Simulation summary

DFT (PBEsol) gives BaSb2Al2O7 (R32) (+2.4% uniaxial strain along [11-20], other dimensions held) a calculated minimum direct band gap of 3.490 eV.